Simulation summary

| compound | symmetry | system | theory | remark | formation energy E_f [eV] |
|---|---|---|---|---|---|
| K2NaTlI4 | P2/m | neutral I vacancy (next to 3 K, 2 Na and 1 Tl), 32-atom cell, from the pure elements | DFT (r2SCAN) | - | 3.7 |
| tetragonal vanadium molybdenum germanide (VMo5Ge2) | P-4m2 | neutral oxygen interstitial defect, supercell size: 32 atoms, reference: pure elements | DFT-LDA | doubtful: it includes the strain energy of another functional's geometry | -0.1 |
| monoclinic strontium disulfide | C2/c | neutral interstitial sulfur, supercell size: 24 atoms, chemical potential limit: Sr-rich | r²SCAN+D3(BJ)-ATM | - | 3.7 |
| tetragonal barium magnesium tin germanide (Ba2Mg4Sn3Ge) | P-4m2 | neutral interstitial tin, supercell size: 30 atoms, reference: pure elements | hybrid DFT (HSE06) | doubtful: it includes the strain energy of another functional's geometry | 1.7 |
| monoclinic zirconium copper nitride (Zr4CuN2) | P2_1/m | neutral zirconium-site vacancy (4-fold site), supercell size: 28 atoms, reference: pure elements | hybrid DFT (HSE06) | doubtful: it includes the strain energy of another functional's geometry | 5.0 |
| monoclinic ordered BaSn0.5Ge0.5 | P2_1/m | neutral germanium-site vacancy, supercell size: 32 atoms, reference: pure elements | BEEF-vdW | doubtful: it includes the strain energy of another functional's geometry | 1.6 |
| hexagonal zirconium iron germanide (Zr2Fe3Ge) | P6_3/mmc | neutral zirconium-site vacancy, supercell size: 36 atoms, reference: pure elements | hybrid DFT (HSE06) | doubtful: it includes the strain energy of another functional's geometry | 2.4 |
| tetragonal calcium lanthanum telluride (CaLa4Te5) | I4/mmm | neutral lanthanum-on-calcium antisite, supercell size: 50 atoms, reference: pure elements | DFT (PBEsol) | - | 0.1 |
| MgZn2-type KNa2 | - | neutral interstitial sodium, supercell size: 36 atoms, chemical potential limit: K-rich | PET-MAD-S 1.6 (machine-learned potential) | - | 0.6 |
| Li3TaO4 | P2/c | neutral Li vacancy (site 1 of 6), 48-atom cell, from the pure elements | vdW-DF | doubtful: it includes the strain energy of another functional's geometry | 5.0 |
| rhombohedral Al3PO7 | R3m | neutral aluminum-site vacancy, supercell size: 33 atoms, reference: pure elements | DFT (PBEsol) | - | 12.9 |
| orthorhombic scandium gallium germanide (Sc4Ga3Ge) | Pmm2 | neutral scandium-on-gallium antisite (site 1 of 3), supercell size: 32 atoms, reference: pure elements | SOGGA11 | doubtful: it includes the strain energy of another functional's geometry | 2.9 |
| monoclinic Nb-Mo compound Nb10Mo | C2/m | neutral oxygen interstitial defect, supercell size: 33 atoms, chemical potential limit: Nb-rich | DFT (r2SCAN) | - | -4.0 |
| cubic nickel antimonide (Ni3Sb) | Pm-3n | neutral antimony-on-nickel antisite, supercell size: 32 atoms, chemical potential limit: Ni-rich | WC | doubtful: it includes the strain energy of another functional's geometry | 2.0 |
| MgB2S4 | I4/m | neutral B vacancy, 56-atom cell, from the pure elements | hybrid DFT (HSE06) | doubtful: it includes the strain energy of another functional's geometry | 5.6 |
| monoclinic Mg2Cd4Se3Te3 | Cm | neutral magnesium-site vacancy (next to 3 Se and 1 Te), supercell size: 36 atoms, reference: pure elements | DFT (PBEsol) | - | 4.0 |